At the PET-OMat-S (machine-learned potential) level, Ni3PtRu3Fe (space group P-4m2, tetragonal) shows a volume per atom of 12.7 Å³/atom.